First-principles data

At the optB86b-vdW level, NbI5 (C2/m) shows a formation energy per atom of -0.4 eV per atom. Experimentally, NbI5 (phase not stated) has a formation enthalpy of -270 kJ/mol (298 K).
At the r2SCAN+rVV10 level, tetragonal GdTcO<sub>4</sub>Br<sub>2</sub> (I-4m2) shows a formation energy per atom of -2.0 eV per atom.